{"compound": "K2SnWF12", "space_group": "Cmmm", "method": "PBE0@PBE", "theoretical direct gap Eg,dir [eV]": 5.484}
{"compound": "BaGe", "space_group": "P6_3/mmc", "system": "NiAs-type starting geometry", "method": "PET-OMAD-S (machine-learned potential)", "formation enthalpy [eV per atom]": -0.08}